Formula  Space group  Case  observed  Theory  Remark  Result
Br1 Gd1 I1  R3m, No. 160  -  -  DFT-r2SCAN  -  incompressibility 15 GPa
Ag₃ZrNbS₅ (silver zirconium niobium sulfide)  P1, No. 1  -  -  r2SCAN+rVV10  -  ρ_calc 5.52 g/cm^3; decomposition energy (negative if stable) 29 meV per atom; atomisation energy per atom 4.69 eV per atom; electronic DOS g(E_F) 0.11 per eV per atom
F1 Li1 O4 P1 V1  P-1, No. 2  -  -  r2SCAN+U  -  formation energy -2.74 eV per atom
A15 Nb₃Al  -  -  -  DFT-r2SCAN  -  magnetization M 0.00 μB per atom
Bi3SbTe6  P-3m1  -  -  r2SCAN+rVV10  -  volume per atom 33.5 Å³ per atom
Bi5 Ge4 Hf1  P2/m, No. 10  -  -  r2SCAN+rVV10  -  magnetization M 0.00 μB per atom
Cs8Pb3Sn2S4  P1  (100) surface  -  r2SCAN+rVV10  may be polar  E_surf 0.30 J m-2
BaMnSc₂S₅ (barium manganese scandium sulfide)  Cmcm, No. 63  -  -  r2SCAN+U+rVV10  -  maximum atomic magnetic moment μ_max 4.34 μ_B; J_s 0.00 T; energy by which FM order is favored over the best competing order -4 meV per magnetic atom
RbFeMoO5  P21  -  -  DFT-r2SCAN  -  ρ_calc 3.35 g/cm^3; decomposition energy (negative if stable) 59 meV per atom; atomisation energy per atom 5.17 eV per atom
HP3-SiS₂  -  -  SiS2 (Ibam): formation enthalpy -250.6 kJ/mol (298 K), cohesive energy 4.21 eV per atom (heats of formation)  the RPA on formation and cohesion (on r2SCAN's orbitals)  -  E_f (RPA) -0.77 eV per atom; cohesive energy in the random-phase approximation 4.08 eV per atom
NiW₂O₆ (nickel tungsten oxide)  Pnnm, No. 58  -  -  r2SCAN+U  -  formation energy -1.96 eV per atom
Zr2CoRh5  P4/mmm  -  -  DFT-r2SCAN  -  maximum atomic magnetic moment μ_max 1.93 μ_B; J_s 0.00 T; magnitude of the spin polarisation P at the Fermi energy 0.00 %; energy by which FM order is favored over the best competing order -45 meV per magnetic atom
V3O4  Fmmm  -  -  r2SCAN+U  -  incompressibility 200 GPa
BaMgVF6  P312  -  -  r2SCAN+U  -  volume per atom 15.6 Å³ per atom
K3LiGe2Si2  Pnma  (001) surface  -  DFT-r2SCAN  -  E_surf 0.26 J m-2
Mg2CoRh5B2  P4/mbm  -  -  the RPA on formation and cohesion (on r2SCAN's orbitals)  from ferromagnetic hcp Co  E_f (RPA) -0.44 eV per atom
FeGaB (iron gallium boride)  Cmcm, No. 63  -  -  DFT-r2SCAN  -  volume per atom 11.3 Å³ per atom
CuSe (copper selenide)  P-3m1, No. 164  -  CuSe (P63/mmc): density 5.99 g/cm³ (298 K), cohesive energy 603 kJ/mol, or 3.12 eV per atom (heats of formation)  r2SCAN+rVV10  -  ρ_calc 5.97 g/cm^3; atomisation energy per atom 3.57 eV per atom; electronic DOS g(E_F) 0.50 per eV per atom
W4CrFePtCu  P-1  -  -  DFT-r2SCAN  -  volume per atom 14.6 Å³ per atom
GaSn₃Sb (gallium tin antimonide)  C2/m, No. 12  (201) surface  -  r2SCAN+rVV10  -  work function Φ 4.57 eV
Mn4Rh2IrGa  I-4m2  -  -  DFT-r2SCAN  -  ρ_calc 10.25 g/cm^3; decomposition energy (negative if stable) 138 meV per atom; atomisation energy per atom 4.60 eV per atom; electronic DOS g(E_F) 0.44 per eV per atom
Co-Ni compound CoNi  P-6m2, No. 187  bands: pbesol  -  PBEsol+Gutzwiller  -  mass enhancement in the Gutzwiller approximation 1.38; T-linear electronic heat capacity coefficient per formula unit within the Gutzwiller approximation (GA) 14.9 mJ/(mol K²); √⟨m_z²⟩ on the most magnetic site (DFT+Gutzwiller) 1.75 μ_B
Ag₄NiTe₄ (silver nickel telluride)  P-3m1, No. 164  -  -  r2SCAN+rVV10  -  ρ_calc 7.25 g/cm^3; decomposition energy (negative if stable) 154 meV per atom; atomisation energy per atom 3.05 eV per atom; electronic DOS g(E_F) 0.51 per eV per atom
Ag₃AlGe₂ (silver aluminum germanide)  Pmma, No. 51  -  -  DFT-r2SCAN  -  formation energy 0.01 eV per atom